First-principles data

| Formula | Symmetry | Case | Theory | CQ(¹⁴N) [MHz] | Spin density integrated over the atom's Voronoi cell [electrons] |
|---|---|---|---|---|---|
| hexagonal gallium nitride | - | Li substitutional on Ga paired with a Mg substitutional on Ga, charge -1, spin 1, about Cs symmetry, nucleus: N with 2 Ga at 1.92 Å, 1 Mg at 2.04 Å and 1 Li at 2.19 Å, with the most spin | r2SCAN on HSE06 geometries | 4.51 | 0.750 |
| wurtzite aluminum nitride | P63mc, hexagonal | Ti substitutional on Al paired with a Zn substitutional on Al, charge +1, spin 1/2, about Cs symmetry, nucleus: N with 3 Al at 1.90 to 1.91 Å and 1 Zn at 2.21 Å, with the most spin | r2SCAN on HSE06 geometries | 4.75 | 0.521 |
| c-boron nitride | - | missing B atom paired with the H interstitial, charge 0, spin 1, about C3v symmetry, nucleus: N with 4 B at 1.56 to 1.58 Å, 2.46 Å from the atom with the most spin, mean of 6 alike | r2SCAN on HSE06 geometries | 0.23 | 0.041 |